Calculated properties

Task: estimate the DFT-HSE06 result for Sn in place of Si at the interface of Sc3Si5(11-20) on Si(001) (1.12×10¹⁴ per cm²) (remark: an idealized interface; the same calculation in r2SCAN failed its lab check).
Answer: energy relative to the main interface site (in place of Si, in the interior of Si) 0.64 eV, energy relative to the main interface site (in place of Si, in the third atomic layer of Si) 0.44 eV, energy relative to the main interface site (in place of Si, in the first atomic layer of Si) 0.00 eV and energy relative to the main interface site (in place of Si, in the interior of Sc3Si5) 0.49 eV

Q: What does DFT-r2SCAN give for Ga_Si at the PtSi(001)/Si(001) interface (0.84×10¹⁴ atoms/cm²) (remark: an idealized interface; this method failed its lab check)?
A: The energy relative to the main interface site (in place of Si, in the interior of Si) is 1.19 eV, the energy relative to the main interface site (in place of Si, in the seventh atomic layer of Si) is 1.18 eV, the energy relative to the main interface site (in place of Si, in the third atomic layer of Si) is 0.86 eV, the energy relative to the main interface site (in place of Si, in the first atomic layer of Si) is 0.23 eV, the energy relative to the main interface site (in place of Si, in the second atomic layer of PtSi) is 0.00 eV and the energy relative to the main interface site (in place of Si, in the fourth atomic layer of PtSi) is 0.03 eV.

Task: estimate the DFT-HSE06 result for interstitial Li at the SiO2/Si(001) interface, graded model (1.69×10¹⁴ atoms/cm²) (remark: energies inside the insulator are largely the cost of charging the slab; a lone dopant may differ; an idealized interface; this method failed its lab check).
Answer: energy relative to the main interface site (as an interstitial, in the interior of Si) 1.04 eV and energy relative to the main interface site (as an interstitial, in the interface) 0.00 eV

Task: estimate the DFT-r2SCAN result for (10-11)-oriented Ti5Si3 contact on (001)-oriented silicon, with tin substituted for silicon at the interface (1.69×10¹⁴ atoms/cm²) (remark: another sort of site lies lower; the contact is strongly strained; an idealized interface; this method failed its lab check).
Answer: energy relative to the main interface site (in place of Si, in the interior of Si) 0.42 eV, energy relative to the main interface site (in place of Si, in the seventh atomic layer of Si) 0.39 eV, energy relative to the main interface site (in place of Si, in the third atomic layer of Si) 0.00 eV, energy relative to the main interface site (in place of Si, in the second atomic layer of Si) 0.22 eV, energy relative to the main interface site (in place of Si, in the first atomic layer of Si) 0.12 eV and energy relative to the main interface site (in place of Si, in the interior of Ti5Si3) 1.38 eV

Q: What does DFT-r2SCAN give for substitutional Sn on the Ge site at the GaAs/Ge(001) interface (1.55×10¹⁴ atoms/cm²)?
A: The energy relative to the main interface site (in place of Ge, in the interior of Ge) is 0.20 eV, the energy relative to the main interface site (in place of Ge, in the seventh atomic layer of Ge) is 0.20 eV, the energy relative to the main interface site (in place of Ge, in the third atomic layer of Ge) is 0.17 eV, the energy relative to the main interface site (in place of Ge, in the second atomic layer of Ge) is 0.32 eV and the energy relative to the main interface site (in place of Ge, in the first atomic layer of Ge) is 0.00 eV.

Q: What does DFT-HSE06 give for (212)-oriented NiGe contact on (001)-oriented germanium, with boron substituted for germanium at the interface (1.55×10¹⁴ atoms/cm²) (remark: the contact is strongly strained; this method puts another site lower; an idealized interface; the same calculation in r2SCAN failed its lab check)?
A: The energy relative to the main interface site (in place of Ge, in the interior of Ge) is 0.22 eV, the energy relative to the main interface site (in place of Ge, in the third atomic layer of Ge) is -0.14 eV, the energy relative to the main interface site (in place of Ge, in the second atomic layer of Ge) is -0.17 eV, the energy relative to the main interface site (in place of Ge, in the second atomic layer of NiGe) is 0.00 eV and the energy relative to the main interface site (in place of Ge, in the interior of NiGe) is 0.62 eV.

Q: What does DFT-HSE06 give for interstitial H at the MoSi2(110)/Si(001) interface (1.12×10¹⁴ atoms/cm²) (remark: an idealized interface; the same calculation in r2SCAN failed its lab check)?
A: The energy relative to the main interface site (as an interstitial, in the interior of Si) is 1.85 eV, the energy relative to the main interface site (in place of Si, in the first atomic layer of MoSi2) is 0.16 eV, the energy relative to the main interface site (as an interstitial, in the interface) is 0.00 eV and the energy relative to the main interface site (as an interstitial, in the interior of MoSi2) is 1.29 eV.

Task: estimate the DFT-r2SCAN result for S_Si at the rough SiO2/Si(001) interface (1.69×10¹⁴ atoms/cm²) (remark: another sort of site lies lower; energies inside the oxide are probably several eV too high; a lone dopant may differ; an idealized interface; this method failed its lab check).
Answer: energy relative to the main interface site (in place of Si, in the interior of SiO2) 8.64 eV

Task: estimate the DFT-r2SCAN result for N in place of Sb at the interface of InAs on GaSb(001) (1.33×10¹⁴ per cm²).
Answer: energy relative to the main interface site (in place of Sb, in the interior of GaSb) 0.32 eV, energy relative to the main interface site (in place of Sb, in the seventh atomic layer of GaSb) 0.33 eV, energy relative to the main interface site (in place of Sb, in the third atomic layer of GaSb) 0.35 eV and energy relative to the main interface site (in place of Sb, in the first atomic layer of GaSb) 0.00 eV

Q: What does DFT-HSE06 give for substitutional Sb on the As site at the As-terminated Al(001)/GaAs(001) interface (1.56×10¹⁴ atoms/cm²) (remark: an idealized interface; the same calculation in r2SCAN failed its lab check on Si and Ge)?
A: The energy relative to the main interface site (in place of As, in the interior of GaAs) is 0.07 eV, the energy relative to the main interface site (in place of As, in the third atomic layer of GaAs) is 0.06 eV and the energy relative to the main interface site (in place of As, in the first atomic layer of GaAs) is 0.00 eV.

Task: estimate the DFT-HSE06 result for H as an interstitial at the interface of TiSi(111) on Si(001) (1.12×10¹⁴ per cm²) (remark: an idealized interface; the same calculation in r2SCAN failed its lab check).
Answer: energy relative to the main interface site (as an interstitial, in the interior of Si) 2.11 eV, energy relative to the main interface site (as an interstitial, in the interface) 0.00 eV and energy relative to the main interface site (as an interstitial, in the interior of TiSi) 0.53 eV

Q: What does DFT-r2SCAN give for B in place of Si at the interface of NiSi(101) on Si(111) (1.95×10¹⁴ per cm²) (remark: an idealized interface; this method failed its lab check)?
A: The energy relative to the main interface site (as an interstitial, in the interface) is 0.09 eV and the energy relative to the main interface site (in place of Si, in the interior of NiSi) is 1.05 eV.

Q: What does DFT-HSE06 give for interstitial H at the In0.5Ga0.5P/GaAs(001) interface (1.56×10¹⁴ atoms/cm²)?
A: The energy relative to the main interface site (as an interstitial, in the interior of GaAs) is 0.20 eV, the energy relative to the main interface site (as an interstitial, in the interface) is 0.00 eV and the energy relative to the main interface site (as an interstitial, in the interior of In0.5Ga0.5P) is -0.09 eV.

Q: What does DFT-r2SCAN give for interstitial Cl at the In0.5Al0.5As/In0.5Ga0.5As(001) interface (1.44×10¹⁴ atoms/cm²)?
A: The energy relative to the main interface site (as an interstitial, in the interior of In0.5Ga0.5As) is 0.18 eV, the energy relative to the main interface site (as an interstitial, in the interface) is 0.00 eV and the energy relative to the main interface site (as an interstitial, in the interior of In0.5Al0.5As) is 0.06 eV.

Q: What does DFT-r2SCAN give for P impurity on the Ge site at the Al(001)/Ge(001) interface (1.55×10¹⁴ atoms/cm²) (remark: an idealized interface; this method failed its lab check)?
A: The energy relative to the main interface site (in place of Ge, in the interior of Ge) is 0.89 eV, the energy relative to the main interface site (in place of Ge, in the sixth atomic layer of Ge) is 0.71 eV, the energy relative to the main interface site (in place of Ge, in the third atomic layer of Ge) is 0.39 eV, the energy relative to the main interface site (in place of Ge, in the second atomic layer of Ge) is 0.25 eV, the energy relative to the main interface site (in place of Ge, in the first atomic layer of Ge) is 0.00 eV and the energy relative to the main interface site (in place of Al, in the first atomic layer of Al) is 0.20 eV.

Task: estimate the DFT-r2SCAN result for P in place of Si at the interface of PtSi(001) on Si(001) (0.84×10¹⁴ per cm²) (remark: an idealized interface; this method failed its lab check).
Answer: energy relative to the main interface site (in place of Si, in the interior of Si) 0.91 eV, energy relative to the main interface site (in place of Si, in the seventh atomic layer of Si) 0.68 eV, energy relative to the main interface site (in place of Si, in the third atomic layer of Si) 0.20 eV, energy relative to the main interface site (in place of Si, in the second atomic layer of Si) 0.08 eV, energy relative to the main interface site (in place of Si, in the first atomic layer of Si) 0.00 eV and energy relative to the main interface site (in place of Si, in the interior of PtSi) 1.82 eV

Q: What does DFT-r2SCAN give for (111)-oriented TiSi contact on (001)-oriented silicon, with antimony substituted for silicon at the interface (1.12×10¹⁴ atoms/cm²) (remark: an idealized interface; this method failed its lab check)?
A: The energy relative to the main interface site (in place of Si, in the interior of Si) is 0.86 eV, the energy relative to the main interface site (in place of Si, in the seventh atomic layer of Si) is 0.71 eV, the energy relative to the main interface site (in place of Si, in the third atomic layer of Si) is 0.28 eV, the energy relative to the main interface site (in place of Si, in the second atomic layer of Si) is 0.06 eV, the energy relative to the main interface site (in place of Si, in the first atomic layer of Si) is 0.00 eV and the energy relative to the main interface site (in place of Si, in the interior of TiSi) is 1.57 eV.

Task: estimate the DFT-r2SCAN result for the AlN/GaN(0001) heterojunction with an interfacial Se_N defect (2.85×10¹⁴ atoms/cm²).
Answer: energy relative to the main interface site (in place of N, in the interior of GaN) -0.03 eV, energy relative to the main interface site (in place of N, in the sixth atomic layer of GaN) -0.01 eV, energy relative to the main interface site (in place of N, in the fourth atomic layer of GaN) 0.00 eV, energy relative to the main interface site (in place of N, in the second atomic layer of GaN) 0.10 eV, energy relative to the main interface site (in place of N, in the first atomic layer of AlN) 0.54 eV and energy relative to the main interface site (in place of N, in the interior of AlN) 0.87 eV

Task: estimate the DFT-HSE06 result for sulfur substituted for germanium or silicon at the interface of Si0.5Ge0.5 grown on Si(110) (1.19×10¹⁴ atoms/cm²) (remark: the alloy is an ordered stand-in).
Answer: energy relative to the main interface site (in place of Si, in the interior of Si) 0.10 eV, energy relative to the main interface site (in place of Ge, in the first atomic layer of Si0.5Ge0.5) 0.00 eV, energy relative to the main interface site (as an interstitial, in the interface) -0.28 eV, energy relative to the main interface site (in place of Ge, in the second atomic layer of Si0.5Ge0.5) 0.02 eV and energy relative to the main interface site (in place of Ge, in the interior of Si0.5Ge0.5) -0.04 eV

Q: What does DFT-HSE06 give for substitutional As on the Si site at the GaP/Si(001) interface (1.69×10¹⁴ atoms/cm²)?
A: The energy relative to the main interface site (in place of Si, in the interior of Si) is 0.11 eV and the energy relative to the main interface site (in place of Si, in the second atomic layer of Si) is 0.00 eV.

Task: estimate the DFT-r2SCAN result for P in place of Ge or Si at the interface of Ti5Si3(0001) on Si0.5Ge0.5(111) (1.88×10¹⁴ per cm²) (remark: another sort of site lies lower; the contact is strongly strained; an idealized interface; this method failed its lab check).
Answer: energy relative to the main interface site (in place of Si, in the second atomic layer of Ti5Si3) 0.00 eV, energy relative to the main interface site (in place of Si, in the third atomic layer of Ti5Si3) 0.82 eV, energy relative to the main interface site (as an interstitial, in the interior of Ti5Si3) -1.49 eV and energy relative to the main interface site (in place of Si, in the interior of Ti5Si3) 0.76 eV

Q: What does DFT-r2SCAN give for O_P substitutional defect at the interface between Au(001) and InP(001) (1.43×10¹⁴ atoms/cm²) (remark: an idealized interface; this method failed its lab check on Si and Ge)?
A: The energy relative to the main interface site (in place of P, in the interior of InP) is 0.61 eV, the energy relative to the main interface site (in place of P, in the sixth atomic layer of InP) is 0.57 eV, the energy relative to the main interface site (in place of P, in the fourth atomic layer of InP) is 0.39 eV and the energy relative to the main interface site (in place of P, in the second atomic layer of InP) is 0.00 eV.

Q: What does DFT-r2SCAN give for Mg substituting for Ge or Si at the Si/Si0.75Ge0.25(001) interface (1.66×10¹⁴ atoms/cm²) (remark: the alloy is an ordered stand-in)?
A: The energy relative to the main interface site (in place of Si, in the interior of Si0.75Ge0.25) is 0.06 eV, the energy relative to the main interface site (in place of Ge, in the interior of Si0.75Ge0.25) is 0.07 eV, the energy relative to the main interface site (in place of Si, in the sixth atomic layer of Si0.75Ge0.25) is -0.03 eV, the energy relative to the main interface site (in place of Si, in the third atomic layer of Si0.75Ge0.25) is 0.00 eV, the energy relative to the main interface site (in place of Ge, in the third atomic layer of Si0.75Ge0.25) is 0.07 eV and the energy relative to the main interface site (in place of Si, in the second atomic layer of Si0.75Ge0.25) is 0.03 eV.

Q: What does DFT-r2SCAN give for Ge in place of Si at the interface of NiSi(010) on Si(001) (1.69×10¹⁴ per cm²) (remark: an idealized interface; this method failed its lab check)?
A: The energy relative to the main interface site (in place of Si, in the interior of Si) is 0.02 eV, the energy relative to the main interface site (in place of Si, in the seventh atomic layer of Si) is 0.02 eV, the energy relative to the main interface site (in place of Si, in the third atomic layer of Si) is 0.00 eV, the energy relative to the main interface site (in place of Si, in the second atomic layer of Si) is 0.01 eV, the energy relative to the main interface site (in place of Si, in the first atomic layer of Si) is 0.00 eV and the energy relative to the main interface site (in place of Si, in the interior of NiSi) is 0.46 eV.

Q: What does DFT-r2SCAN give for P in place of Sb at the interface of InAs on GaSb(001) (1.33×10¹⁴ per cm²)?
A: The energy relative to the main interface site (in place of Sb, in the interior of GaSb) is 0.12 eV, the energy relative to the main interface site (in place of Sb, in the seventh atomic layer of GaSb) is 0.12 eV, the energy relative to the main interface site (in place of Sb, in the third atomic layer of GaSb) is 0.12 eV and the energy relative to the main interface site (in place of Sb, in the first atomic layer of GaSb) is 0.00 eV.

Task: estimate the DFT-r2SCAN result for Bi substituting for Si at the type-B NiSi2(111)/Si(111) interface (1.95×10¹⁴ atoms/cm²) (remark: a nearly equal site gives another shift; an idealized interface; this method failed its lab check).
Answer: energy relative to the main interface site (in place of Si, in the interior of NiSi2) 1.86 eV

Task: estimate the DFT-HSE06 result for (010)-oriented TiGe2 contact on (001)-oriented germanium, with indium substituted for germanium at the interface (1.24×10¹⁴ atoms/cm²) (remark: the contact is strongly strained; an idealized interface; the same calculation in r2SCAN failed its lab check).
Answer: energy relative to the main interface site (in place of Ge, in the interior of Ge) 0.96 eV, energy relative to the main interface site (in place of Ge, in the third atomic layer of Ge) 0.42 eV, energy relative to the main interface site (in place of Ge, in the second atomic layer of Ge) 0.00 eV, energy relative to the main interface site (in place of Ge, in the first atomic layer of Ge) 0.09 eV and energy relative to the main interface site (in place of Ge, in the interior of TiGe2) 0.53 eV

Q: What does DFT-r2SCAN give for the InAs/GaSb(001) heterojunction with an interfacial S_Sb defect (1.33×10¹⁴ atoms/cm²)?
A: The energy relative to the main interface site (in place of Sb, in the interior of GaSb) is 0.32 eV, the energy relative to the main interface site (in place of Sb, in the seventh atomic layer of GaSb) is 0.31 eV, the energy relative to the main interface site (in place of Sb, in the third atomic layer of GaSb) is 0.29 eV and the energy relative to the main interface site (in place of Sb, in the first atomic layer of GaSb) is 0.00 eV.

Task: estimate the DFT-r2SCAN result for C_Ge or C_Si at the SiO2/Si0.5Ge0.5(001) interface (1.62×10¹⁴ atoms/cm²) (remark: energies inside the oxide are probably several eV too high; an idealized interface; this method failed its lab check).
Answer: energy relative to the main interface site (in place of Si, in the interior of Si0.5Ge0.5) 0.99 eV, energy relative to the main interface site (in place of Ge, in the interior of Si0.5Ge0.5) 1.00 eV, energy relative to the main interface site (in place of Ge, in the sixth atomic layer of Si0.5Ge0.5) 0.95 eV, energy relative to the main interface site (in place of Si, in the third atomic layer of Si0.5Ge0.5) 0.78 eV, energy relative to the main interface site (in place of Si, in the second atomic layer of Si0.5Ge0.5) 0.19 eV and energy relative to the main interface site (in place of Ge, in the second atomic layer of Si0.5Ge0.5) 0.00 eV

Q: What does DFT-r2SCAN give for Al_Si substitutional defect at the Si(111)/C49-TiSi2(131) interface (1.3×10¹⁴ atoms/cm²) (remark: an idealized interface; this method failed its lab check)?
A: The energy relative to the main interface site (in place of Si, in the interior of Si) is 1.25 eV, the energy relative to the main interface site (in place of Si, in the sixth atomic layer of Si) is 1.20 eV, the energy relative to the main interface site (in place of Si, in the third atomic layer of Si) is 0.89 eV, the energy relative to the main interface site (in place of Si, in the first atomic layer of Si) is 0.42 eV, the energy relative to the main interface site (in place of Si, in the first atomic layer of C49-TiSi2) is 0.00 eV and the energy relative to the main interface site (in place of Si, in the interior of C49-TiSi2) is 0.13 eV.

Q: What does DFT-r2SCAN give for (100)-oriented NiSi contact on (111)-oriented silicon, with aluminum substituted for silicon at the interface (1.3×10¹⁴ atoms/cm²) (remark: the contact is strongly strained; an idealized interface; this method failed its lab check)?
A: The energy relative to the main interface site (in place of Si, in the interior of Si) is 1.54 eV, the energy relative to the main interface site (in place of Si, in the sixth atomic layer of Si) is 1.31 eV, the energy relative to the main interface site (in place of Si, in the third atomic layer of Si) is 0.88 eV, the energy relative to the main interface site (in place of Si, in the second atomic layer of Si) is 0.21 eV, the energy relative to the main interface site (in place of Si, in the first atomic layer of Si) is 0.44 eV and the energy relative to the main interface site (in place of Si, in the second atomic layer of NiSi) is 0.00 eV.

Task: estimate the DFT-r2SCAN result for Si0.5Ge0.5 on Ge(001) with a substitutional Bi impurity (Ge or Si site) at the interface (1.55×10¹⁴ atoms/cm²) (remark: the alloy is an ordered stand-in).
Answer: energy relative to the main interface site (in place of Ge, in the interior of Ge) 0.08 eV, energy relative to the main interface site (in place of Ge, in the sixth atomic layer of Ge) 0.08 eV, energy relative to the main interface site (in place of Ge, in the third atomic layer of Ge) 0.06 eV, energy relative to the main interface site (in place of Ge, in the second atomic layer of Ge) 0.04 eV, energy relative to the main interface site (in place of Ge, in the first atomic layer of Ge) 0.06 eV and energy relative to the main interface site (in place of Ge, in the first atomic layer of Si0.5Ge0.5) 0.00 eV